LaPdP [P6_3/mmc, no. 194], Ag_Pd center, 1/8 substitution by MACE-MPA-0 (machine-learned potential) -> substitution energy 1.3 eV